Calculated properties

Cs9In5Si7O26 (R3, No. 146) / r2SCANh / calculated E_gap 1.74 eV